Ni31Si12 in #150 by rev-vdW-DF2 => nearest-neighbour Ni-Ni distance 2.377 Å, minimum Ni-Si distance 2.240 Å
nickel monosilicide in #62, MnP prototype, b < a < c setting, [011] tensile loading, other stresses relaxed to zero by r²SCAN (remark: the structure may change to another form before the highest stress) => shortest Ni–Ni bond length at peak stress among bonds present in the unstrained crystal 2.41 Å, largest separation of initially neighboring nickel atoms at the highest stress reached 3.68 Å, shortest Si–Si bond length at peak stress among bonds present in the unstrained crystal 2.56 Å, largest separation of initially neighboring silicon atoms at the highest stress reached 3.23 Å, shortest Ni–Si bond length at peak stress among bonds present in the unstrained crystal 2.3 Å, largest separation of initially neighbouring nickel and silicon atoms at the highest stress reached 2.45 Å
epsilon-trinickel nitride by rev-vdW-DF2 => nearest-neighbour Ni-Ni distance 2.619 Å, minimum N-Ni distance 1.875 Å
the Σ5 (001) twist grain boundary in fluorite NiSi2 by r²SCAN (remark: a lower structure may exist) => closest Ni-Ni approach 2.60 Å, minimum Ni-Si distance 2.24 Å, closest Si-Si approach 2.45 Å
nickel monoaluminide in #221, (112)[-1-11] shear loading, all other σij = 0 by r²SCAN => shortest Ni–Ni bond length at peak stress among bonds present in the unstrained crystal 2.59 Å, largest separation of initially neighboring nickel atoms at the highest stress reached 3.56 Å, shortest Al–Al bond length at peak stress among bonds present in the unstrained crystal 2.59 Å, largest separation of initially neighboring aluminum atoms at the highest stress reached 3.56 Å, shortest Ni–Al bond length at peak stress among bonds present in the unstrained crystal 2.48 Å, largest separation of initially neighbouring nickel and aluminum atoms at the highest stress reached 2.63 Å
Ni5P2 in #185 by rev-vdW-DF2 (remark: has imaginary modes) => nearest-neighbour Ni-Ni distance 2.422 Å, minimum Ni-P distance 2.175 Å